Computed values

At the r2SCAN meta-GGA level, the Si_Ta substitution in the TiN(001)/amorphous Ta2O5/TiN(001) sandwich containing 5.2 extra O per nm² (2.7 Å from the terminating plane of the electrode at interface 1, local bonding 1 N + 6 O, density per area 8.6×10¹³ cm⁻²) (remark: one site in one model; not checked against measurements) shows a formation energy at the electrode's Fermi level (against Si and bcc Ta) of 1.84 eV.
According to HSE06 hybrid DFT, the F_O substitutional defect in the TiN(001)/m-HfO2(010)/TiN(001) heterostructure with 3.7 O/nm² in excess (N = 9.4×10¹³ cm⁻², m-HfO2 site coordinated to 3 Hf, 7.4 Å from the electrode's outermost plane at interface 1) (remark: one site in one model; includes a wider rearrangement of the stack; not checked against measurements) has a defect formation energy at the electrode Fermi level, referenced to F2 and O2 molecules of 0.03 eV.